Computed values

methylated amorphous SiO2 (a model of SiOCH), with 2.8 Si-CH3 and 1.4 OH per nm², trihydrido(trimethylamine)aluminium adsorbed on a full inhibitor layer of (dimethylamino)trimethylsilane (bound by SiMe3(NMe2) + H* → SiC3H9* + C2H7N; 0.7 per nm²), 1.45 nm² cell, gas at 10 Pa
functional: transition-state theory on rev-vdW-DF2//r²SCAN+rVV10
remark: not checked against measurements; one patch of a glass that a learned potential made; the slab may have a lower form; with estimated vibrations
log10(equilibrium coverage) of the molecularly adsorbed species at 250 °C, as a fraction of sites and with reactions neglected: -8.3

bare TiN(100), bis(acetylacetonato)dicarbonylruthenium adsorbed on a full inhibitor layer of butanethiol (bound by BuSH → C4H9S* + ½ H2; 5.6 per nm²), less one molecule per cell,, 1.78 nm² cell, gas at 10 Pa
functional: transition-state theory on optB88-vdW//r²SCAN+rVV10
remark: not checked against measurements; its electronic state is in doubt; the reference layer relaxed to a lower form; with estimated vibrations
log10(equilibrium coverage) of the molecularly adsorbed species at 250 °C, as a fraction of sites and with reactions neglected: -8.0

F-terminated amorphous HfO$_{2}$ (6.7 F nm⁻²), MoCl5 adsorbed on a full inhibitor layer of butanethiol (bound by BuSH + F* → C4H9S* + HF; 4.2 per nm²), 1.19 nm² cell, gas at 10 Pa
functional: transition-state theory on r²SCAN+rVV10
remark: not checked against measurements; one patch of a glass that a learned potential made; the slab has a lower form; with estimated vibrations
log10(equilibrium coverage) of the molecularly adsorbed species at 400 °C, as a fraction of sites and with reactions neglected: -7.8

bare Cu(111), tricarbonyl(trimethylenemethane)ruthenium adsorbed on a full inhibitor layer of HCOOH (bound by HCOOH → CHO2* + ½ H2; 6.7 per nm²), less one molecule per cell,, 1.48 nm² cell, gas at 10 Pa
functional: transition-state theory on rev-vdW-DF2//r²SCAN+rVV10
remark: not checked against measurements; with estimated vibrations
log10(equilibrium coverage) of the molecularly adsorbed species at 250 °C, as a fraction of sites and with reactions neglected: -8.3

W(110) (clean surface), WOCl4 adsorbed on a full inhibitor layer of (dimethylamino)trimethylsilane (bound by SiMe3(NMe2) → SiC5H14N* + ½ H2; 2.0 per nm²), less one molecule per cell,, 1.48 nm² cell, gas at 10 Pa
functional: transition-state theory on r²SCAN+rVV10
remark: not checked against measurements; with estimated vibrations
log10(equilibrium coverage) of the molecularly adsorbed species at 400 °C, as a fraction of sites and with reactions neglected: 0.0

amorphous Si$_{3}$N$_{4}$ surface with 4.3 NH$_{2}$ nm⁻² and 4.3 NH nm⁻², HfCl4 adsorbed on a full inhibitor layer of phenol (bound by phenol → C6H5O* + H*; 1.7 per nm²), less one molecule per cell,, 1.16 nm² cell, gas at 10 Pa
functional: transition-state theory on ωB97M-V//r²SCAN+rVV10
remark: not checked against measurements; one patch of a glass that a learned potential made; the slab has a lower form; with estimated vibrations
log10(equilibrium coverage) of the molecularly adsorbed species at 250 °C, as a fraction of sites and with reactions neglected: 0.0

Ru(0001) (clean surface), tetrakis(dimethylamido)hafnium adsorbed on a full inhibitor layer of diethyl disulfide (bound by Et2S2 → 2 C2H5S*; 2.5 per nm²), 1.57 nm² cell, gas at 10 Pa
functional: transition-state theory on rev-vdW-DF2//r²SCAN+rVV10
remark: not checked against measurements; with estimated vibrations
log10(equilibrium coverage) of the molecularly adsorbed species at 250 °C, as a fraction of sites and with reactions neglected: -10.4